formula & system & theory & remark & result \\
\hline
non-crystalline In-Ga oxide of metal composition In:Ga = 1:2 & Ga atom (neighbours O at 1.83, 1.91 and 2.02 Å; H at 1.55 Å; nearest metal Ga at 2.92 Å; 1.55 Å from the defect) at an O vacancy holding two H (charge 0; as two H on metals; the missing O was bonded to 3 Ga; nearest metals Ga at 1.9 Å, Ga at 2.3 Å, Ga at 2.7 Å, Ga at 3.0 Å and Ga at 3.3 Å) & HSE06 on r2SCAN geometries & such values missed their lab check; a learned potential made the glass; includes a lasting rearrangement of the glass & quadrupole coupling C_Q of ⁷¹Ga -38.8 MHz; field-gradient asymmetry η 0.60 \\
non-crystalline Ga-Zn oxide of metal composition Ga:Zn = 5:1 & Ga atom (bonded to 5 O; 3.49 Å from the defect) at an O vacancy holding one H (charge +1; as H on metal; the missing O was bonded to 3 Ga and 1 Zn; nearest metals Ga at 1.7 Å, Ga at 2.1 Å, Ga at 2.3 Å, Zn at 2.8 Å and Ga at 3.5 Å) & LAK on r2SCAN geometries & such values missed their lab check; a learned potential made the glass & quadrupole coupling C_Q of ⁷¹Ga -12.8 MHz \\
amorphous Ga-Zn oxide (Ga:Zn = 2:1) & Ga atom (bonded to 4 O; 3.62 Å from the defect) at an O vacancy holding one H (charge +1; as H on metal; the missing O was bonded to 2 Ga and 1 Zn; nearest metals Ga at 1.6 Å, Zn at 2.4 Å, Ga at 2.4 Å, Ga at 3.1 Å and Ga at 3.1 Å) & HSE06 on r2SCAN geometries & such values missed their lab check; a learned potential made the glass & quadrupole coupling C_Q of ⁷¹Ga -18.6 MHz \\
non-crystalline In-Ga oxide of metal composition In:Ga = 1:5 & Ga atom (bonded to 6 O; 3.74 Å from the defect) at interstitial H (charge -1; as H on metal; nearest metals Ga at 1.7 Å, In at 1.8 Å, Ga at 2.3 Å, In at 2.8 Å and Ga at 3.6 Å) & r²SCAN & such values missed their lab check; a learned potential made the glass; usually not the lowest form at this charge & quadrupole coupling C_Q of ⁷¹Ga 8.2 MHz; field-gradient asymmetry η 0.77 \\
Ga$_{2}$O$_{3}$ with an amorphous structure & Ga atom (bonded to 5 O; 3.42 Å from the defect) at interstitial H (charge -1; as a hydroxyl; nearest metals Ga at 2.5 Å, Ga at 2.5 Å, Ga at 2.7 Å, Ga at 2.9 Å and Ga at 3.1 Å) & LAK on r2SCAN geometries & such values missed their lab check; a learned potential made the glass; metals trap two of the electrons & quadrupole coupling C_Q of ⁷¹Ga -14.9 MHz \\
amorphous oxide with a metal composition of In:Ga:Zn = 1:4:1 & Ga atom (bonded to 4 O; 2.78 Å from the defect) at an O vacancy holding two H (charge 0; as two H on metals; the missing O was bonded to 1 In, 1 Ga and 1 Zn; nearest metals Zn at 2.1 Å, Ga at 2.2 Å, In at 2.6 Å, Ga at 2.8 Å and Zn at 3.1 Å) & r²SCAN & such values missed their lab check; a learned potential made the glass; the sign means little, as η is near 1 & quadrupole coupling C_Q of ⁷¹Ga 13.0 MHz; field-gradient asymmetry η 0.90 \\
amorphous oxide with a metal composition of In:Ga:Zn = 2:3:1 & Ga atom (bonded to 4 O at 1.84 to 1.90 Å), no defects, quench #5 & LAK on r2SCAN geometries & such values missed their lab check; a learned potential made the glass & quadrupole coupling C_Q of ⁷¹Ga -15.1 MHz \\
amorphous InGaZnO4 of low density (4.75 g/cm³) & Ga atom (with a share of the trapped electrons; neighbours O at 1.85, 1.88 and 1.89 Å; nearest metal Zn at 2.45 Å; 4.6 Å from the defect) at interstitial H (charge -1; as a hydroxyl; nearest metals Zn at 2.6 Å, Zn at 2.7 Å, In at 3.0 Å, Ga at 3.5 Å and In at 3.8 Å) & LAK on r2SCAN geometries & such values missed their lab check; a learned potential made the glass; the structure isn't a minimum in HSE06; metals trap two of the electrons, and in HSE06 such forms are almost never as stable as charge +1; includes a lasting rearrangement of the glass & quadrupole coupling C_Q of ⁷¹Ga -17.3 MHz; field-gradient asymmetry η 0.33 \\